First-principles data

## beta-gallium sesquioxide (space group C2/m, monoclinic), V_O, charge +1, spin 1/2, on the O site with 3 Ga at a mean 1.91 Å, about Cs symmetry, nucleus: O with 3 Ga at 1.85 to 1.90 Å, 3.47 Å from the atom with the most spin, mean of 2 alike
hybrid DFT (HSE06) results
remark: this charge is never the stable one
isotropic part of the ¹⁷O hyperfine tensor: -17.3 MHz
oxygen-17 anisotropic hyperfine constant b, defined by A∥ = a + 2b: -2.13 MHz
nuclear quadrupole coupling constant of ¹⁷O: 7.02 MHz
electric field gradient asymmetry parameter: 0.20
Voronoi spin population of the atom: 0.019 electrons
s contribution to the site's PAW-sphere spin magnetisation: 0.002 electrons

## Y₂O₃(111) (bixbyite, hydroxylated, bridging OH: 3.1 nm⁻²), surface O atom (bonded to 4 Y; 1.8 Å below the surface's top heavy atom; one of 12 alike)
PBEsol ΔSCF on r2SCAN+rVV10 geometries results
remark: its lab check passed, but had no case like this
oxygen 1s ionisation energy referred to the vacuum level and calibrated against one measured line: 533.05 eV
XPS chemical shift of O 1s from the substrate component: -0.10 eV

## 3C-carborundum, Pt_C
r2SCAN with HSE06 band edges results
remark: a charge may not be stable; such peaks were too low in GaN
PL band maximum ħω_max for radiative capture of a VBM hole in charge state +1: 1.45 eV

## isolated system of one neutral manganese atom and one neutral ruthenium atom, spin-polarized (unrestricted), lowest state found
scalar-relativistic PBE0 results
remark: unlike r2SCAN's
2M_S at R = 1.3 Å: 1

## alpha-aluminum(III) oxide, C_Al
DFT (r2SCAN) results
unpaired electron number in the q = -5 state: 0.0

## atomic F on O-precovered Ru(0001) (9.8 O/nm²), supercell area of 1.02 nm²
RPBE//rev-vdW-DF2 results
remark: the same calculation in rev-vdW-DF2 missed its lab check on clean surfaces
surface binding energy of the adsorbate, Eb (negative if bound): -3.37 eV
change in adsorbate binding energy from the clean surface (positive = weakened, negative = strengthened): 0.37 eV

## monoclinic InGaZnO₄ (indium gallium zinc oxide) (space group P2/m, monoclinic), N_O-V_In complex, Ga and Zn ordered in rows, charge 0, spin 1, on the In site with 6 O at a mean 2.19 Å and the O site with 1 Ga and 3 In at a mean 2.15 Å, about C1 symmetry, nucleus: N with 1 O at 1.23 Å, 1 Zn at 2.13 Å and 2 In at 2.36 to 2.45 Å, part of the defect and with the most spin
DD-PBE0 on HSE06 geometries results
¹⁴N isotropic hyperfine coupling constant: 9.58 MHz
b(¹⁴N) in A∥ = a + 2b: -11.7 MHz
¹⁴N nuclear quadrupole coupling constant: 1.67 MHz
Voronoi spin population of the atom: 0.864 electrons

## α-cristobalite SiO₂(101) with 4.9 Q³ silanols/nm², surface O atom (bonded to H and Si, and to Hf of the adsorbate; 0.1 Å below the adsorbate-free surface's top heavy atom) beside the adsorbed product of the step O-Hf(NEtMe)3* + H → O-Hf(NEtMe)2* + HNEtMe (earlier: Hf(NEtMe)4 binds at O-H and loses NEtMe as HNEtMe), coverage = 0.61/nm2
r2SCAN on r2SCAN+rVV10 geometries results
remark: the product may have lower forms
atoms-in-molecules (AIM) charge on O in the ground state: -1.50 e

## clean InN(0001)-(2×2) with In adatoms, neutral Mg atom on In's site, 1.30 nm² supercell
r2SCAN+rVV10 results
remark: the polar slab has an unscreened field
mean length of the Mg atom's bonds to the host (in an adatom's place): 2.92 Å
mean length of the Mg atom's bonds to the host (in the top atomic layer (a threefold site)): 2.03 Å
mean distance from Mg in the third atomic layer to its bonded host neighbours: 2.10 Å
mean length of the Mg atom's bonds to the host (in the fifth atomic layer): 2.10 Å

## the aqueous oxidation of the Si-Si bond of Si(SiH3)2(OH)-SiH3 (a cluster model of silicon) by ClO⁻, 3 further explicit waters, etchant at 1 mol/L, multistep oxidation
ωB97M-V/C-PCM//B3LYP-D4 results
remark: this method missed its lab check; the change with temperature is unreliable
log10 k (Eyring, per bond, k in s⁻¹, 80 °C, 1 M etchant): 5.3

## the gas-phase dissociative ionization e⁻ + InMe3 → InMe2⁺ + CH3 + 2 e⁻
CCSD(T)//ωB97X-D3(BJ) results
remark: not checked against measurements
thermodynamic threshold energy at 0 K: 8.57 eV

## cubic diindium trioxide, Al_In, Wyckoff 8a site with 6 O neighbours, mean distance 2.18 Å, chemical potentials set to the elemental phases
r2SCAN with HSE06 band edges results
remark: not checked against measurements
defect formation energy at mid-gap: -2.82 eV
ground-state defect charge for EF − EV = Eg/2: 0.00 e

## dissociation of an isolated Si₂HCl₅ molecule into SiHCl₂SiCl₂ and Cl⁻ upon capture of a free electron, parent molecule: pentachlorodisilane
r2SCAN-D4//ωB97X-D3(BJ) results
remark: not checked against measurements
thermodynamic threshold energy at 0 K: 0.90 eV

## cubic Mo (molybdenum) (space group Im3̄m, cubic), randomly distributed N interstitials, 3.0 defects per 100 lattice sites
r2SCAN on PBEsol geometries results
approximate relative contribution of molybdenum to the PDOS at EF: 100 %
approximate relative contribution of nitrogen to the PDOS at EF: 0.0 %

## the gas-phase dissociative ionization e⁻ + TeOF2 → TeOF⁺ + F + 2 e⁻
PBE0-D3(BJ)//ωB97X-D3(BJ) results
remark: not checked against measurements
thermodynamic threshold energy at 0 K: 13.48 eV

## gas-phase ion-pair formation e⁻ + YCl2(NHMe) → YCl(NHMe)⁺ + Cl⁻ + e⁻
CCSD(T)//ωB97X-D3(BJ) results
remark: not checked against measurements
thermodynamic threshold energy at 0 K: 7.81 eV

## Pt5Se4 (space group P21/c), r2SCAN structure, axes b < a < c
r2SCAN + Boltzmann transport with a constant mean free path results
remark: not checked against measurements
transverse orbital magnetoresistance Δρ/ρ at Bλ = 100 T nm (averaged over three axes): 4.2 %
transverse orbital magnetoresistance Δρ/ρ at Bλ = 1000 T nm (averaged over three axes): 93 %
orbital magnetoresistance with field parallel to current (average of three axes, B times mean free path = 100 T nm): 2.9 %
orbital magnetoresistance with field parallel to current (average of three axes, B times mean free path = 1000 T nm): 50 %

## cubic RuAl (ruthenium monoaluminide) (space group Pm3̄m, cubic), isolated 2.95 nm thick (110) slab, 14 atomic planes, ordered array of 7.9 H adatoms per nm² on the upper surface, at 300 K, current flow in the [11̄0] direction
RPBE on rescaled r2SCAN geometries results
remark: not checked against measurements; a slightly lower magnetic state may exist
ballistic conductance per unit width at E − EF = -0.2 eV: 36.4 G₀/nm
ballistic conductance per unit width at E − EF = -0.1 eV: 34.4 G₀/nm
ballistic conductance per unit width at E − EF = +0.1 eV: 29.5 G₀/nm
ballistic conductance per unit width at E − EF = +0.2 eV: 26.2 G₀/nm

## Cl₂ on bare θ-TaN(0001) with an Ta outermost layer, coverage 1.12 per nm², reacted: split into 2 × Cl (on Ta), 1 Cl-Cl bond opened
vdW-DF2 results
remark: the same calculation in r2SCAN+rVV10 missed its lab check; the surface is metastable, as it has a lower form
adsorption energy of the reacted state relative to the gas-phase molecule (negative if exothermic): -6.54 eV

## wurtzite Zn0.67Mg0.33O with Ga on 12.5% of the cation sites and compensating vacancies on 6.25% of the cation sites, stress-free, one quasi-random Zn23Mg16Ga6O48 cell, uniform polarization reversal through the layered hexagonal structure
HSE06 on r2SCAN+rVV10 geometries results
remark: not checked against measurements
energy barrier for polarization reversal: 37.2 meV per formula unit

## a-SiC:H (42 at.% H, Si₄₀C₄₄H₆₀), one NO molecule, site of lowest insertion energy in one supercell, nearest atom of the unperturbed glass 2.18 Å from its center, tightest contact O–H 1.96 Å
r2SCAN+rVV10 results
remark: not checked against measurements; the glass is a bond-switching model; the search can miss sites where the gas takes an electron or reacts
solution energy E_sol (gas-phase reference, negative = bound): -0.03 eV
E_sol(with ZPE) − E_sol(without ZPE): 0.05 eV

## dissociation of NiCl₂(OH₂) into NiCl(OH₂) and Cl in the gas phase
PBE0-D3(BJ)//ωB97X-D3(BJ) results
remark: not checked against measurements
BDE at 0 K: 3.43 eV

## bare m-HfO₂(1̄11) surface, ordered monolayer of the carboxylic acid C12H24O3 (R-COOH → RCOO* + H*, R = 11-hydroxyundecyl, H* on a surface anion), coverage 2.29 molecules nm⁻², 1 per surface cell
BEEF-vdW on rev-vdW-DF2 geometries results
remark: this kind of calculation missed its lab check; such changes were mostly too negative
WF shift vs. uncoated substrate (flat-band vacuum-level step): -1.97 eV

## Si₃Ge (P-4m2) containing 1.5×10²¹ cm⁻³ of substitutional P_Ge (12.5% of the Ge sublattice), ordered alloy, periodic dopants in charge state q = 0, undoped lattice parameters from r2SCAN, w/o SOC
HSE06 on r2SCAN geometries results
remark: this method missed its lab check
calculated Δ(EC − EV) on doping for the host-like band edges: -0.073 eV